Simulation summary

At the r2SCAN+rVV10 level, a-Si0.342C0.658:H (24 at.% H, density 2.447 g/cm³) (remark: a learned potential made the glass) shows an elastic modulus (E) of 211.616 GPa, a bond length (mean) of 1.805 angstrom, an E_form of 0.198 eV atom⁻¹ and a pressure (p) of 2.830 GPa.
At the r2SCAN+rVV10 level, a-Al21.5Ca10.2P7.4O60.9 (remark: a learned potential made the glass) shows a material density of 2.93 g/cm³.
According to r2SCAN+rVV10, a-Si0.291C0.709:H (14 at.% H, density 2.290 g/cm³) (remark: a learned potential made the glass) has a glass-limit thermal conductivity at 300 K from Cahill's formula of 1.6 W m-1 K-1, a κ_min (Cahill-Pohl, high-T limit) of 2.3 W m-1 K-1, a longitudinal acoustic velocity of 9.25 km/s and a shear-wave velocity V_S of 5.34 km/s.
According to DFT-HSE06, Ca on Al's site in amorphous HfAl2O5 (remark: this method failed its lab check; a learned potential made the glass) has a std. dev. of the 0/-1 charge transition level (above VBM, over sites) of 0.12 eV.
At the DFT-HSE06 level, a S-on-O substitution (S_O) in a-La2Si2O7 (remark: this method missed its lab check; a learned potential made the glass; often inside a band) shows a standard deviation of the vertical +1 → +2 trap level above the valence band edge, taken over sites of 0.11 eV and a standard deviation of the vertical 0 → +1 trap level above the valence band edge, taken over sites of 0.18 eV.
At the r2SCAN+rVV10 level, a-Hf22.1Sc13.5O64.4 (remark: a learned potential made the glass; this method failed its lab check; its conductivities tend to be low) shows a κ_AF at 300 K of 0.898 W m-1 K-1 and an α(300 K) of 0.346 mm²/s.
According to r2SCAN+rVV10, amorphous indium-germanium-selenium (13 at.% In, 25 at.% Ge and 62 at.% Se) (remark: a learned potential made the glass; this method failed its lab check; its conductivities tend to be low) has a κ_AF at 300 K of 0.176 W m-1 K-1 and an α(300 K) of 0.127 mm²/s.
According to r2SCAN+rVV10, amorphous germanium-arsenic-selenium (32.5 at.% Ge, 10 at.% As and 57.5 at.% Se) (remark: a learned potential made the glass) has a specific heat capacity in the harmonic approximation at 100 K of 0.221 J/(g K), a specific heat capacity in the harmonic approximation at 150 K of 0.266 J/(g K), a specific heat capacity in the harmonic approximation at 200 K of 0.289 J/(g K), a specific heat capacity in the harmonic approximation at 250 K of 0.301 J/(g K), a specific heat capacity in the harmonic approximation at 300 K of 0.308 J/(g K) and a specific heat capacity in the harmonic approximation at 400 K of 0.316 J/(g K).